DFT results

Crystal; System; Method; Remark; Transition-state energy relative to the gas-phase reactant [eV]; Transition-state destabilization relative to the clean surface, both energies referenced to the gas (positive = less stable) [eV]
reaction Mo(CH2CHCH2)Cp(CO)2* → Mo(cyclo[CCHCHCHCH])(CH2CHCH2)(CO)2* + H* on Mo(110) precovered with 2.9 CH2CHCH2 per nm²; lateral cell area: 1.75 nm²; optB88-vdW//rev-vdW-DF2; "the same calculation in rev-vdW-DF2 missed its lab check on clean surfaces' barriers; the layer rearranges into a higher form than its reference, and a lower one may exist; the search may have missed a lower arrangement of the layer"; -1.36; 2.44